Formula	Symmetry	System	Functional	Remark	Result
strontium zinc oxide	R$\bar{3}$m, No. 166	-	PBEsol+D3(BJ)	doubtful	hole eff. mass (directional harmonic avg.) 1.074 m_0
Li$_{2}$MgBr$_{2}$Cl$_{2}$	Cmmm, No. 65	-	DFT-PBEsol	doubtful	hole eff. mass (directional harmonic avg.) 0.841 m_0
KNaTe	P$\bar{6}$2m, No. 189	-	DFT-PBEsol	-	hole eff. mass (directional harmonic avg.) 0.629 m_0
SnSi$_{5}$	I$\bar{4}$m2, No. 119	-	rMGGAC	-	hole eff. mass (directional harmonic avg.) 0.247 m_0
In$_{2}$GaAs$_{2}$P	Cm, No. 8	-	AK13	-	hole eff. mass (directional harmonic avg.) 0.186 m_0
Rb$_{2}$NbSeBr$_{5}$	I4mm, No. 107	-	DFT-PBEsol	doubtful	hole eff. mass (directional harmonic avg.) 1.225 m_0
BaCd2O3	Immm	-	AM05	doubtful	hole eff. mass (directional harmonic avg.) 0.853 m_0
CsKLiInCl6	P3m1	-	DFT-PBEsol	-	hole eff. mass (directional harmonic avg.) 1.711 m_0
Ca$_{4}$SeS$_{2}$Te	Pmmm, No. 47	-	DFT-r2SCAN	-	hole eff. mass (directional harmonic avg.) 0.432 m_0
Pb4At5I3	Cm	-	r2SCAN+rVV10	-	hole eff. mass (directional harmonic avg.) 0.657 m_0; frequency of the highest optical mode at Γ in the computed cell 118.0 cm^-1; enthalpy of mixing ΔH$_{mix}$ from the P63mc end members PbAt$_{2}$ and PbI$_{2}$ 0.440 meV per atom
RbBrCl$_{2}$	R$\bar{3}$m, No. 166	-	DFT-PBEsol	-	hole eff. mass (directional harmonic avg.) 1.819 m_0; G$_{H}$ 5.96 GPa; VRH-averaged elastic modulus E 15.52 GPa; c$_{11}$ 21.51 GPa; c$_{12}$ 10.66 GPa
NaAgTe	F-43m	-	DFT-PBEsol	-	hole eff. mass (directional harmonic avg.) 0.154 m_0; G$_{H}$ 13.54 GPa; VRH-averaged elastic modulus E 36.25 GPa; c$_{11}$ 52.11 GPa; c$_{12}$ 30.19 GPa
KAgTe	P-6m2	-	DFT (LDA)	-	hole eff. mass (directional harmonic avg.) 0.235 m_0; G$_{H}$ 16.46 GPa; VRH-averaged elastic modulus E 42.37 GPa; c$_{11}$ 91.86 GPa; c$_{12}$ 47.36 GPa
Te4O4SeS3	Cm	-	DFT (LDA)	-	hole eff. mass (directional harmonic avg.) 0.751 m_0
MgBeCu$_{2}$F$_{8}$	P$\bar{1}$, No. 2	-	BEEF-vdW	doubtful	hole eff. mass (directional harmonic avg.) 6.166 m_0
AgCuAl$_{2}$O$_{4}$	P$\bar{6}$m2, No. 187	-	DFT-PBEsol	doubtful	hole eff. mass (directional harmonic avg.) 6.615 m_0
Ba2ZrTiN4	I-4	-	DFT-PBEsol	-	hole eff. mass (directional harmonic avg.) 0.803 m_0; G$_{H}$ 30.53 GPa; VRH-averaged elastic modulus E 82.55 GPa; c$_{11}$ 190.8 GPa; c$_{12}$ 70.35 GPa
SrMg$_{5}$P$_{4}$	P$\bar{3}$m1, No. 164	-	optB88-vdW	-	hole eff. mass (directional harmonic avg.) 0.310 m_0; G$_{H}$ 34.85 GPa; VRH-averaged elastic modulus E 87.69 GPa; c$_{11}$ 112.6 GPa; c$_{12}$ 47.39 GPa
YLuGe$_{2}$O$_{7}$	C2, No. 5	-	DFT (LDA)	-	hole eff. mass (directional harmonic avg.) 2.095 m_0
Cu$_{2}$SbNS$_{8}$	C2, No. 5	-	r2SCAN+D3(BJ)	-	hole eff. mass (directional harmonic avg.) 1.694 m_0
chromium diphosphide	P6$_{3}$/mmc, No. 194	-	SOGGA11	doubtful: the gap is so narrow that the bands may be inverted	hole eff. mass (directional harmonic avg.) 0.729 m_0
CsScS$_{2}$O$_{8}$	P$\bar{3}$m1, No. 164	-	TASK	doubtful	hole eff. mass (directional harmonic avg.) 3.672 m_0
Cd3HgSSe3	Pm	-	DFT-HSE06	-	hole eff. mass (directional harmonic avg.) 0.273 m_0; enthalpy of mixing ΔH$_{mix}$ from the Pm end members Cd$_{4}$SSe$_{3}$ and Hg$_{4}$SSe$_{3}$ 5.575 meV per atom
CaAlPO	P6$_{3}$mc, No. 186	-	DFT-r2SCAN	-	hole eff. mass (directional harmonic avg.) 0.426 m_0
Ir$_{4}$Bi$_{4}$Se$_{3}$S	R3, No. 146	-	DFT-r2SCAN	-	hole eff. mass (directional harmonic avg.) 0.364 m_0; frequency of the highest optical mode at Γ in the computed cell 304.1 cm^-1; enthalpy of mixing ΔH$_{mix}$ from the P213 end members IrBiSe and IrBiS 7.323 meV per atom
YGaO2Se	P4mm	-	DFT-r2SCAN	doubtful	hole eff. mass (directional harmonic avg.) 0.841 m_0
Sr$_{3}$Se$_{2}$Te	P$\bar{3}$m1, No. 164	-	DFT-r2SCAN	-	hole eff. mass (directional harmonic avg.) 0.499 m_0; G$_{H}$ 27.03 GPa; VRH-averaged elastic modulus E 66.49 GPa; c$_{11}$ 74.71 GPa; c$_{12}$ 20.86 GPa
Cs$_{2}$Na$_{3}$LiBiAs	Pm, No. 6	-	DFT-r2SCAN	-	hole eff. mass (directional harmonic avg.) 0.711 m_0
ordered AgBr$_{0.25}$Cl$_{0.75}$	Amm2, No. 38	-	DFT (LDA)	-	hole eff. mass (directional harmonic avg.) 0.497 m_0
BaCaF$_{2}$Br$_{2}$	P4mm, No. 99	-	DFT-PBEsol	-	hole eff. mass (directional harmonic avg.) 1.068 m_0; G$_{H}$ 19.87 GPa; VRH-averaged elastic modulus E 51.61 GPa; c$_{11}$ 76.52 GPa; c$_{12}$ 28.99 GPa
CdZn$_{2}$S$_{3}$	P3m1, No. 156	+2.4% biaxial strain in the (11-20) plane, other dimensions held	DFT (LDA)	-	hole eff. mass (directional harmonic avg.) 0.389 m_0; energy relative to the unstrained structure 13.69 meV per atom; avg. in-plane stress (+ = tension) 4.309 GPa
Cu2CdTiS4	I-42m	-	DFT (LDA)	doubtful	hole eff. mass (directional harmonic avg.) 1.063 m_0